Simulation summary

| compound | symmetry | system | method | remark | result | experimental value |
|---|---|---|---|---|---|---|
| TiSi3C4 | P3m1 | at 2.5 GPa | GFN1-xTB (tight binding) | - | calculated minimum direct band gap 0.964 eV | - |
| ZnS | P3m1 | -1.5% biaxial strain in the (10-10) plane, other dimensions held | HSE06 | - | calculated minimum direct band gap 3.450 eV; energy difference ΔE with respect to the unstrained lattice 5.084 meV/atom; direction-averaged in-plane stress σip (positive for tension) -2.802 GPa | unstrained ZnS (β, F-43m): band gap 3.54 eV (300 K) |
| Hg4SSeTe2 | P-42m | - | SCAN0 | doubtful: the run may have ended in a false, metastable or unconverged electronic or spin state | calculated minimum direct band gap 0.461 eV | - |
| TiO2(B) | C2/m | +1.5% shear strain between [001] and [010] | HSE06 | - | calculated minimum direct band gap 4.582 eV | unstrained TiO2 (anatase, I41/amd): smallest direct gap 3.5 eV |